Computed values

Compound & Space group & Functional & Result \\
\hline
MnGa3 & Pnma & r2SCAN & ρλ product along the least favorable axis 33.9 ×10⁻¹⁶ Ω m² \\
Mg3As2 & P42/nmc & r²SCAN with spin–orbit coupling & valence-band spin splitting 0.00 meV; valence-band spin-splitting strength αv 0.00 eV Å; spin splitting of the conduction band 0.00 meV; spin-splitting strength α in the conduction band 0.00 eV Å \\
Y2TiIr3 & P63/mmc & r2SCAN & 11 component of the elastic stiffness tensor in Voigt notation 303 GPa; 12 component of the elastic stiffness tensor in Voigt notation 98.2 GPa; 13 component of the elastic stiffness tensor in Voigt notation 117 GPa; 33 component of the elastic stiffness tensor in Voigt notation 296 GPa; 44 component of the elastic stiffness tensor in Voigt notation 29.4 GPa \\
Ba2Cd2As3 & C2/m & r²SCAN+rVV10 shifted to the HSE06 gap & theoretical absorption onset energy minus bandgap 0.08 eV; direct optical absorption onset E_onset at 10 μm⁻¹ 1.69 eV; absorption coefficient at 589 nm from direct transitions 13 per μm; limiting efficiency of a 0.5-micrometre-thick solar cell based on the direct absorption spectrum 17.2 % \\
L21 Cu2ZnAl & Fm-3m & r2SCAN & shear modulus G 53.6 GPa; Young's modulus E 142 GPa; Poisson coefficient 0.33; mass density 7.21 g/cm^3; inverse volume compressibility 137 GPa; elastic anisotropy (universal index) 6.6 \\
Bi2MgZrO6 & R3 & r2SCAN & number of 6s electrons per bismuth atom in filled states 1.8; Bi 6s-band center vs. VBM (occupied states) -8.11 eV; number of 6p electrons per bismuth atom in filled states 1.3; Bi 6p-band center vs. VBM (occupied states) -3.44 eV; number of 4d electrons per zirconium atom in filled states 1.8; Zr 4d-band center vs. VBM (occupied states) -3.23 eV \\
Y4Ru3Au & P4/mmm & r2SCAN & plasma frequency ωp 4.62 eV; root-mean-square Fermi velocity 6.16 ×10⁵ m/s; product of electrical resistivity ρ and carrier mean free path λ 15.1 ×10⁻¹⁶ Ω m²; lowest free-carrier plasma energy 4.35 eV; ωp,max 5.11 eV; ρ0λ along the best axis 13.2 ×10⁻¹⁶ Ω m² \\
Ni2IrZn & Cmmm & r2SCAN & average net Bader charge per Ni atom 0.07 e; average net Bader charge per Ir atom -0.56 e; average net Bader charge per Zn atom 0.42 e \\